First-principles data

Within HSE06 ΔSCF on r²SCAN+rVV10 geometries, an O atom (in C4H15HfN2O3Si; bonded to H and Hf; one of 2 alike) of the adsorbed product of the step Hf-O-H* + SiH(NMe2)3 → Hf-O-SiH(NMe2)2* + HNMe2 (earlier: HfCl4 binds at O-H and loses Cl as HCl, then H2O replaces the grafted group's Cl with OH, releasing HCl (three times)) on α-cristobalite SiO₂(101) slab with single (Q3) silanols at a coverage of 4.9 nm⁻² (coverage 0.61 per nm²) (remark: not checked against measurements; the product may have lower forms) is found to have a core-level O 1s binding-energy shift (relative to O bonded to 2 H in gaseous H2O) of -2.34 eV.
An O atom (in C3H9HfNO; bonded to H and Hf, and to Hf of the surface) of the adsorbed product of the step (O)2Hf(NEtMe)2* + H2O → (O)2Hf(NEtMe)(OH)* + HNEtMe (earlier: Hf(NEtMe)4 binds at O-H and loses NEtMe as HNEtMe, then the grafted group loses NEtMe as HNEtMe to another O-H) on OH-terminated m-HfO₂(1̄11) (terminal OH: 2.3 nm⁻², bridging OH: 2.3 nm⁻²) (coverage 0.76 per nm²) was studied in r²SCAN ΔSCF on r²SCAN+rVV10 geometries (remark: not checked against measurements; the product may have lower forms), where its core-level O 1s binding-energy shift (relative to O bonded to 2 H in gaseous H2O) equals -3.27 eV, its initial-state part of the O 1s shift (relative to O bonded to 2 H in gaseous H2O) equals -0.04 eV and its final-state (screening) part of the O 1s shift (relative to O bonded to 2 H in gaseous H2O) equals -3.23 eV.
An O atom (bonded to 2 Si at 1.69 Å with an angle of 139°; 2.0 Å into the Si from the interface) in a stack of atomistic model 2 of SiO₂ on the (001) surface of silicon was studied in PBEsol ΔSCF on HSE06 geometries (remark: atoms' shifts narrowly missed their lab check; one small model of the interface; includes this model's interface dipole), where its core-level O 1s binding-energy shift (relative to the mean line inside the amorphous SiO2) equals -1.48 eV, its initial-state part of the O 1s shift (relative to the mean line inside the amorphous SiO2) equals 0.27 eV and its final-state (screening) part of the O 1s shift (relative to the mean line inside the amorphous SiO2) equals -1.75 eV.
Interstitial N next to interstitial O in 4H-SiC (P63mc) (4H polytype, charge +1, on the C site with 4 Si at 1.89 Å, atom: O with 1 C at 1.46 Å and 2 Si at 1.68 to 1.73 Å, part of the defect) was studied in HSE06 ΔSCF on r²SCAN geometries (remark: such values missed their lab check), where its core-level O 1s binding-energy shift (relative to O on C's site at charge +2) equals -0.39 eV.
Within PBEsol ΔSCF on r²SCAN geometries, In_Zn in InGaZnO₄ (indium gallium zinc oxide) (P2/m, #10) (Ga and Zn ordered in rows, charge +1, atom: O with 2 Ga at 1.94 to 1.95 Å, 1 Zn at 2.07 Å and 1 In at 2.25 Å, 2.2 Å from the defect) (remark: such values missed their lab check) is found to have a core-level O 1s binding-energy shift (relative to the same site in the perfect crystal) of 0.77 eV and a core-level O 1s binding-energy shift (relative to the mean over O's sites in the perfect crystal) of 1.03 eV.
An O atom (bonded to H and C, and to Zr of the surface; donating an H bond to O) of intact adsorbed hexafluoroacetylacetone (enol) on bare monoclinic ZrO2(-111) (coverage 0.75 per nm²) was studied in r²SCAN ΔSCF on r²SCAN+rVV10 geometries (remark: not checked against measurements; at best metastable, as a reacted form is lower), where its core-level O 1s binding-energy shift (relative to O bonded to H and C in gaseous Hhfac) equals -2.06 eV, its initial-state part of the O 1s shift (relative to O bonded to H and C in gaseous Hhfac) equals -0.73 eV and its final-state (screening) part of the O 1s shift (relative to O bonded to H and C in gaseous Hhfac) equals -1.33 eV.
An O atom (bonded to 4 Zr at 2.06 to 2.53 Å; 4.1 Å into the amorphous ZrO2 from the electrode's outer plane) in a stack of TiN(001)/a-ZrO₂/TiN(001) stack with 5.2 extra O atoms per nm² was studied in r²SCAN ΔSCF (remark: atoms' shifts narrowly missed their lab check; one small model of the interface; the shift's zero is unsure by a few tenths of an eV), where its core-level O 1s binding-energy shift (relative to the mean line 3 to 5.5 Å from the metal in the amorphous ZrO2) equals 0.21 eV.
Within HSE06 ΔSCF, an O atom (bonded to 1 Si at 1.68 Å and 2 Al at 1.91 to 1.99 Å; 1.8 Å from the defect's centre; 1.2 Å into the amorphous Al2O3 from the interface) at an O vacancy (charge 0; 0.2 Å into the amorphous Al2O3 from the interface) in a stack of Al₂O₃-on-silicon system with (001) substrate orientation (remark: atoms' shifts narrowly missed their lab check; one small model of the interface; includes a wider rearrangement of the stack) is found to have a core-level O 1s binding-energy shift (relative to the mean line inside the amorphous Al2O3 without the defect) of -0.24 eV.
A nearest-neighbor Si_Hf–Hᵢ pair in HfZrO₄ (hafnium zirconate) (Pc, #7) (polar orthorhombic phase, Hf and Zr in alternate (001) planes, charge -1, atom: O with 1 Si at 1.66 Å and 2 Zr at 2.10 to 2.28 Å, 1.7 Å from the defect) was studied in HSE06 ΔSCF on r²SCAN geometries (remark: such values missed their lab check), where its core-level O 1s binding-energy shift (relative to the same site in the perfect crystal) equals 1.00 eV and its core-level O 1s binding-energy shift (relative to the mean over O's sites in the perfect crystal) equals 0.76 eV.
An O atom (in C4H10AlO; bonded to C and Al, and to Al of the surface) of reacted AlMe2(OiPr) (split into C4H10AlO (on Al and Ru) and CH3 (on Ru)) on clean RuAl(110) (coverage 1.00 per nm²) was studied in RPBE ΔSCF on r²SCAN+rVV10 geometries (remark: not checked against measurements; other products may be lower), where its core-level O 1s binding-energy shift (relative to O bonded to C and Al in gaseous AlMe2(OiPr), after adding the adsorbate-free surface's work function) equals -0.65 eV.
An O atom (bonded to 3 Hf at 2.00 to 2.13 Å; 2.4 Å from the defect's centre; 4.1 Å into the amorphous HfO2 from the electrode's outer plane) at interstitial O (2.2 Å into the amorphous HfO2 from the electrode's outer plane) in a stack of TaN(001)/a-HfO₂/TaN(001) stack with 4.8 extra O atoms per nm² was studied in r²SCAN ΔSCF (remark: atoms' shifts narrowly missed their lab check; one small model of the interface; the stack has a lower, rebuilt form), where its core-level O 1s binding-energy shift (relative to the same atom without the defect) equals -0.31 eV.
Within r²SCAN ΔSCF, an O atom (neighbours Ga at 1.96 Å (which has 4 O), Zn at 2.01 Å (4 O), In at 2.05 Å (4 O); 1.81 Å from the defect) at an O vacancy (charge +2; the missing O was bonded to 3 In and 1 Ga; nearest metals Ga at 1.6 Å, In at 2.1 Å, In at 2.5 Å, In at 2.8 Å and In at 3.3 Å) in amorphous oxide with a metal composition of In:Ga:Zn = 4:1:1 (remark: not checked against measurements; a learned potential made the glass; without the cell's charged background, about 0.2 eV higher per unit of positive charge) is found to have a core-level O 1s binding-energy shift (relative to its element's mean in the defect-free film) of 0.31 eV.
Within HSE06 ΔSCF on r²SCAN geometries, an O atom (neighbours Zn at 1.86 Å (which has 4 O), Zn at 1.88 Å (4 O), In at 2.05 Å (5 O); 2.45 Å from the defect) at interstitial H (charge -1; as H on metal; nearest metals In at 1.9 Å, In at 2.1 Å, In at 3.0 Å, Zn at 3.3 Å and Ga at 3.6 Å) in amorphous In-Ga-Zn oxide (In:Ga:Zn = 4:2:3) (remark: not checked against measurements; a learned potential made the glass; usually not the lowest form at this charge; without the cell's charged background, about 0.2 eV higher per unit of positive charge) is found to have a core-level O 1s binding-energy shift (relative to its element's mean in the defect-free film) of -0.68 eV.
An O atom (neighbours Zn at 2.02 Å (which has 4 O), Zn at 2.04 Å (4 O), In at 2.13 Å (5 O), In at 2.57 Å (6 O), In at 2.62 Å (5 O); 1.77 Å from the defect) at an O vacancy (charge +2; the missing O was bonded to 3 In and 1 Zn; nearest metals In at 2.0 Å, In at 2.2 Å, In at 2.6 Å, Zn at 2.8 Å and Zn at 2.9 Å) in amorphous In-Zn oxide (In:Zn = 1:3) was studied in r²SCAN ΔSCF (remark: not checked against measurements; a learned potential made the glass; includes a lasting rearrangement of the glass; without the cell's charged background, about 0.2 eV higher per unit of positive charge), where its core-level O 1s binding-energy shift (relative to its element's mean in the defect-free film) equals -0.06 eV.
Within HSE06 ΔSCF on r²SCAN geometries, an O atom (neighbours Zn at 1.92 Å (which has 3 O), Zn at 2.00 Å (5 O), In at 2.08 Å (4 O); 3.13 Å from the defect) at interstitial H (charge -1; as H on metal; nearest metals Zn at 1.6 Å, In at 2.3 Å, In at 2.5 Å, Zn at 2.8 Å and In at 3.1 Å) in amorphous InZnO_x (In/Zn = 1/2) (remark: not checked against measurements; a learned potential made the glass; the structure isn't a minimum in HSE06; usually not the lowest form at this charge; includes a lasting rearrangement of the glass; without the cell's charged background, about 0.2 eV higher per unit of positive charge) is found to have a core-level O 1s binding-energy shift (relative to its element's mean in the defect-free film) of 0.34 eV.
Within HSE06 ΔSCF, an O atom (bonded to 3 Hf at 2.06 to 2.16 Å; 3.5 Å from the defect's centre; 3.1 Å into the monoclinic HfO2 from the interface) at an O vacancy with added 2 H (charge +2; 0.9 Å into the monoclinic HfO2 from the interface) in a stack of monoclinic HfO2(001) on amorphous SiO2 (remark: atoms' shifts narrowly missed their lab check; one small model of the interface) is found to have a core-level O 1s binding-energy shift (relative to the same atom without the defect) of 0.59 eV.
Within HSE06 ΔSCF on r²SCAN geometries, an O atom (neighbours Ga at 1.86 Å (which has 4 O), Zn at 1.92 Å (4 O), In at 2.14 Å (6 O)) in amorphous oxide with a metal composition of In:Ga:Zn = 2:1:1 (defect-free, quenched sample 6) (remark: not checked against measurements; a learned potential made the glass) is found to have a core-level O 1s binding-energy shift (relative to its element's mean in the defect-free film) of -0.09 eV.
An O atom (bonded to 2 Si at 1.60 to 1.67 Å with an angle of 137°; 3.2 Å from the defect's centre; 1.0 Å into the amorphous SiO2 from the Si/SiO2 interface at the channel's lower face) at a Si dangling bond (backed by three Si) (charge -1; 0.4 Å into the Si from the Si/SiO2 interface at the channel's lower face) in a stack of HfO₂/SiO₂/Si(001) stack with Al doping in the dielectric was studied in PBEsol ΔSCF on HSE06 geometries (remark: atoms' shifts narrowly missed their lab check; one small model of the interface), where its core-level O 1s binding-energy shift (relative to the same atom without the defect) equals -0.43 eV, its initial-state part of the O 1s shift (relative to the same atom without the defect) equals -0.40 eV and its final-state (screening) part of the O 1s shift (relative to the same atom without the defect) equals -0.03 eV.
Within LAK ΔSCF on r²SCAN geometries, an O atom (neighbours Zn at 1.90 Å (which has 4 O), Zn at 1.99 Å (4 O), In at 2.16 Å (6 O); 3.13 Å from the defect) at interstitial H (charge -1; as H on metal; nearest metals Zn at 1.7 Å, In at 1.9 Å, Zn at 2.5 Å, In at 2.9 Å and Zn at 3.2 Å) in amorphous In-Ga-Zn oxide (In:Ga:Zn = 1:1:4) (remark: not checked against measurements; a learned potential made the glass; usually not the lowest form at this charge; without the cell's charged background, about 0.2 eV higher per unit of positive charge) is found to have a core-level O 1s binding-energy shift (relative to its element's mean in the defect-free film) of -1.00 eV.
An O atom (neighbours Zn at 1.97 Å (which has 3 O), Zn at 1.97 Å (4 O), Zn at 1.98 Å (4 O), In at 2.13 Å (5 O); 3.66 Å from the defect) at an O vacancy holding one H (charge +1; as H on metal; the missing O was bonded to 1 In and 3 Zn; nearest metals Zn at 1.9 Å, Zn at 2.0 Å, In at 2.4 Å, Zn at 2.8 Å and Zn at 3.1 Å) in amorphous InZnO_x (In/Zn = 1/5) was studied in LAK ΔSCF on r²SCAN geometries (remark: not checked against measurements; a learned potential made the glass; without the cell's charged background, about 0.2 eV higher per unit of positive charge), where its core-level O 1s binding-energy shift (relative to its element's mean in the defect-free film) equals 0.63 eV.
Within r²SCAN ΔSCF, a nearest-neighbor Zn_Al–Vac_O pair in alpha-aluminum(III) oxide (charge -1, atom: O with 3 Al at 1.81 to 1.91 Å and 1 Zn at 2.06 Å, 2.1 Å from the defect) (remark: such values missed their lab check) is found to have a core-level O 1s binding-energy shift (relative to the perfect crystal) of -1.02 eV, an initial-state part of the O 1s shift (relative to the perfect crystal) of -0.81 eV and a final-state (screening) part of the O 1s shift (relative to the perfect crystal) of -0.21 eV.
Within PBEsol ΔSCF on r²SCAN+rVV10 geometries, an O atom (in C10H10Co2O4; bonded to C, and to Rh of the surface) of reacted dicobalt hexacarbonyl tert-butylacetylene (split into C10H10Co2O4 (on Rh) and 2 × CO (on Rh)) on bare Rh(111) (coverage 1.01 per nm²) (remark: not checked against measurements; other products may be lower) is found to have a core-level O 1s binding-energy shift (relative to O bonded to C in gaseous CCTBA, after adding the adsorbate-free surface's work function) of -3.36 eV.
An O atom (bonded to 1 H at 0.97 Å and 1 Si at 1.65 Å with an angle of 112°; bonded to the added H; 3.1 Å into the amorphous SiO2 from the interface at the Si face (0001) of 4H-SiC) at interstitial H (charge +1; 3.8 Å into the amorphous SiO2 from the interface at the Si face (0001) of 4H-SiC) in a stack of SiO₂/4H-SiC stack with (0001) and (000-1) interfaces was studied in PBEsol ΔSCF on HSE06 geometries (remark: atoms' shifts narrowly missed their lab check; one small model of the interface; a bond of the stack has broken), where its core-level O 1s binding-energy shift (relative to the same atom without the defect) equals 1.91 eV, its initial-state part of the O 1s shift (relative to the same atom without the defect) equals 2.00 eV and its final-state (screening) part of the O 1s shift (relative to the same atom without the defect) equals -0.09 eV.
Within LAK ΔSCF on r²SCAN geometries, an O atom (neighbours Ga at 1.87 Å (which has 4 O), Ga at 2.07 Å (5 O), Zn at 2.20 Å (5 O), In at 2.21 Å (5 O); 3.01 Å from the defect) at interstitial H (charge -1; as H on metal; nearest metals Zn at 1.6 Å, In at 2.2 Å, Ga at 2.2 Å, Ga at 3.3 Å and Zn at 3.6 Å) in amorphous oxide with a metal composition of In:Ga:Zn = 1:2:1 (remark: not checked against measurements; a learned potential made the glass; usually not the lowest form at this charge; includes a lasting rearrangement of the glass; without the cell's charged background, about 0.2 eV higher per unit of positive charge) is found to have a core-level O 1s binding-energy shift (relative to its element's mean in the defect-free film) of 0.02 eV.
An O atom (neighbours Zn at 2.02 Å (which has 4 O), In at 2.08 Å (5 O), In at 2.12 Å (5 O), In at 2.32 Å (6 O); 2.94 Å from the defect) at an O vacancy holding one H (charge +1; as H on metal; the missing O was bonded to 4 In; nearest metals In at 2.1 Å, In at 2.2 Å, In at 2.8 Å, Zn at 3.2 Å and In at 3.2 Å) in amorphous InZnO_x (In/Zn = 1/1) was studied in HSE06 ΔSCF on r²SCAN geometries (remark: not checked against measurements; a learned potential made the glass; includes a lasting rearrangement of the glass; without the cell's charged background, about 0.2 eV higher per unit of positive charge), where its core-level O 1s binding-energy shift (relative to its element's mean in the defect-free film) equals 0.22 eV.
Within r²SCAN ΔSCF on r²SCAN+rVV10 geometries, an O atom (in C5MoO5; bonded to C, and to W of the surface; one of 2 alike) of reacted Mo(CO)6 (split into C5MoO5 (on W) and CO (on W)) on bare W(110) (coverage 0.88 per nm²) (remark: not checked against measurements; other products may be lower) is found to have a core-level O 1s binding-energy shift (relative to O bonded to C in gaseous hexacarbonylmolybdenum, after adding the adsorbate-free surface's work function) of -4.28 eV, an initial-state part of the O 1s shift (relative to O bonded to C in gaseous hexacarbonylmolybdenum, after adding the adsorbate-free surface's work function) of -1.15 eV and a final-state (screening) part of the O 1s shift (relative to O bonded to C in gaseous hexacarbonylmolybdenum, after adding the adsorbate-free surface's work function) of -3.13 eV.
Within HSE06 ΔSCF, an O atom (bonded to 3 Ga at 1.87 to 1.92 Å; 3.0 Å from the defect's centre; 4.6 Å into the amorphous InGaZnO4 from the interface) at an O vacancy (charge +2; 6.5 Å into the amorphous InGaZnO4 from the interface) in a stack of amorphous HfO₂/amorphous InGaZnO₄ heterostructure (remark: atoms' shifts narrowly missed their lab check; one small model of the interface) is found to have a core-level O 1s binding-energy shift (relative to the mean line inside the amorphous InGaZnO4 without the defect) of 1.38 eV.
An O atom (of a hydroxyl; neighbours In at 2.09 Å (which has 6 O), In at 2.15 Å (6 O); H at 1.002 Å; 1.0 Å from the defect) at interstitial H (charge +1; as a hydroxyl; nearest metals In at 2.5 Å, In at 2.5 Å, In at 3.0 Å, In at 3.0 Å and In at 3.0 Å) in amorphous oxide with a metal composition of In:Ga:Zn = 5:1:3 was studied in HSE06 ΔSCF on r²SCAN geometries (remark: a learned potential made the glass; without the cell's charged background, about 0.2 eV higher per unit of positive charge), where its core-level O 1s binding-energy shift (relative to its element's mean in the defect-free film) equals 0.78 eV.
An O atom (neighbours Zn at 1.92 Å (which has 4 O), Zn at 2.01 Å (3 O), Zn at 2.07 Å (4 O), Zn at 2.14 Å (4 O); 2.5 Å from the defect) at an O vacancy holding one H (charge +1; as H on metal; the missing O was bonded to 1 In and 3 Zn; nearest metals Zn at 1.8 Å, In at 2.1 Å, Zn at 2.3 Å, Zn at 2.5 Å and Zn at 3.6 Å) in amorphous oxide with a metal composition of In:Ga:Zn = 1:1:2 was studied in HSE06 ΔSCF on r²SCAN geometries (remark: not checked against measurements; a learned potential made the glass; without the cell's charged background, about 0.2 eV higher per unit of positive charge), where its core-level O 1s binding-energy shift (relative to its element's mean in the defect-free film) equals 0.54 eV.
A nearest-neighbor O_N–Vac_Si pair in beta-trisilicon tetranitride (charge -3, on the N site with 3 Si at 1.73 Å, atom: O with 2 Si at 1.62 to 1.63 Å, part of the defect) was studied in PBEsol ΔSCF on r²SCAN geometries (remark: such values missed their lab check), where its core-level O 1s binding-energy shift (relative to O on N's site at charge +1) equals -3.75 eV.
Within HSE06 ΔSCF on r²SCAN geometries, an O atom (neighbours In at 2.13 Å (which has 5 O), In at 2.15 Å (6 O), In at 2.19 Å (5 O), Zn at 2.24 Å (4 O)) in amorphous oxide with a metal composition of In:Ga:Zn = 10:1:1 (defect-free, quenched sample 2) (remark: not checked against measurements; a learned potential made the glass) is found to have a core-level O 1s binding-energy shift (relative to its element's mean in the defect-free film) of 0.22 eV.
Within HSE06 ΔSCF, an O atom (bonded to 2 Hf at 2.13 to 2.20 Å and 2 Zr at 2.13 to 2.27 Å; 5.3 Å into the orthorhombic Hf0.5Zr0.5O2 from the interface) in a stack of o-phase Hf₀.₅Zr₀.₅O₂(100) on an amorphous SiO₂ layer (remark: atoms' shifts narrowly missed their lab check; one small model of the interface; the alloy is an ordered stand-in) is found to have a core-level O 1s binding-energy shift (relative to the mean line inside the orthorhombic Hf0.5Zr0.5O2) of 0.29 eV.